Formula & System & Functional & Remark & Result \\
\hline
water interstitial (H2O or 2 OH) in amorphous In-Ga-Zn oxide of atomic ratio In:Ga:Zn = 3:2:1 & at a site beside a void where it rests at charge 0 as two hydroxyls, with O bonded to Ga at 1.98 Å, In at 2.23 Å, In at 2.44 Å, and O bonded to Ga at 1.97 Å, In at 2.18 Å, Fermi level at the conduction band minimum, against water vapour & r2SCAN meta-GGA & a learned potential made the glass; not checked against measurements, and a related check on crystals missed; without dispersion; one site in one model & charged-state formation energy (q = 0) -1.31 eV \\
oxygen vacancy (V_O) in amorphous indium gallium zinc oxide with In:Ga:Zn = 2:1:2 & mean over sites, Fermi level at the conduction band minimum, against ½O$_{2}$ & r2SCAN meta-GGA & a learned potential made the glass; not checked against measurements & charged-state formation energy (q = +2) 2.67 eV \\
a-Al$_{2}$O$_{3}$/a-InGaZnO$_{4}$ interface with a nearby oxygen vacancy & 3.2 Å from interface 1 in a-Al$_{2}$O$_{3}$, coordinated by 4 Al, E$_{F}$ at the a-InGaZnO$_{4}$ VBM, chemical potential referenced to O$_{2}$ molecules & HISS & one site in one model; not checked against measurements & ΔH$_{f}$ (q = +1) 3.06 eV; ΔH$_{f}$ (q = 0) 7.17 eV \\
cyclo-CH$_{2}$CH$_{2}$CH$_{2}$CH$_{2}$CH adsorbed on the Co/Si-terminated CoSi(100) surface & - & optB88-vdW//rev-vdW-DF2 & the same calculation in rev-vdW-DF2 missed its lab check & formation energy relative to CH$_{4}$(g) and H$_{2}$(g) 3.15 eV \\
Ta(CH$_{3}$O)$_{3}$(NH$_{2}$) adsorbed on the nitrogen-terminated (10-11) face of epsilon-phase TaN & - & rev-vdW-DF2 & this method missed its lab check & formation energy (reference states: Ta(s), CH$_{4}$(g), H$_{2}$O(g), NH$_{3}$(g), H$_{2}$(g)) -3.55 eV \\
AlH$_{2}$_ads on rhodium (111) & - & RPBE//rev-vdW-DF2 & the same calculation in rev-vdW-DF2 missed its lab check; a bond is so stretched that an adsorbate may be little more than its pieces & E$_{f}$ relative to Al(s) and H$_{2}$(g) -1.46 eV \\
SiClCH3 on Si-terminated TaSi2(10-12) & - & optB88-vdW//rev-vdW-DF2 & the same calculation in rev-vdW-DF2 missed its lab check & formation energy referenced to gas-phase CH$_{4}$, SiH$_{4}$, HCl and H$_{2}$ -1.22 eV \\
CCHC(C)CHCHCC_ads on ruthenium (0001) & - & RPBE//rev-vdW-DF2 & the same calculation in rev-vdW-DF2 missed its lab check & formation energy relative to CH$_{4}$(g) and H$_{2}$(g) 11.11 eV \\
CHCHC_ads on platinum (111) & - & RPBE//rev-vdW-DF2 & the same calculation in rev-vdW-DF2 missed its lab check & formation energy relative to CH$_{4}$(g) and H$_{2}$(g) 4.58 eV \\
Si(CH3)2(N(CH3)2) adsorbed on Mo(110) & - & optB88-vdW//rev-vdW-DF2 & the same calculation in rev-vdW-DF2 missed its lab check & formation energy referenced to gas-phase CH$_{4}$, NH$_{3}$, SiH$_{4}$ and H$_{2}$ -0.09 eV \\
COH adsorbed on Si-terminated PtSi(011) (axes b < a < c) & - & optB88-vdW//rev-vdW-DF2 & the same calculation in rev-vdW-DF2 missed its lab check; the surface itself rearranges & energy of formation from CH$_{4}$(g), H$_{2}$O(g) and H$_{2}$(g) 2.52 eV \\
BCl$_{2}$_ads on nickel (111) & - & rev-vdW-DF2 & this method missed its lab check & energy of formation from HCl(g), BH$_{3}$(g) and H$_{2}$(g) -2.88 eV \\
RhF* on the Si-terminated RhSi(011) surface (MnP structure type, axes b < a < c) & - & RPBE//rev-vdW-DF2 & the same calculation in rev-vdW-DF2 missed its lab check; a bond is so stretched that an adsorbate may be little more than its pieces & ΔE$_{f}$ (vs. Rh(s), HF(g), H$_{2}$(g)) -0.20 eV \\
CH2NH2 adsorbed on Si-terminated IrSi(011) (axes b < a < c) & - & rev-vdW-DF2 & this method missed its lab check & energy of formation from CH$_{4}$(g), NH$_{3}$(g) and H$_{2}$(g) 0.23 eV \\
atomic Al on Ir(111) & - & r2SCAN+rVV10//rev-vdW-DF2 & the same calculation in rev-vdW-DF2 missed its lab check & ΔE$_{form}$ vs. Al(s) -1.29 eV \\
molecular N$_{2}$ at an interstitial site in a-InGaZnO$_{4}$ with a reduced density of 5.24 g/cm³ & relative to N$_{2}$ gas with E$_{F}$ at the conduction band minimum, for a void-adjacent site whose q = 0 configuration is molecular N$_{2}$ with neither N metal-bound & r2SCAN meta-GGA & a learned potential made the glass; not checked against measurements; without dispersion; one site in one model & charged-state formation energy (q = 0) 0.15 eV \\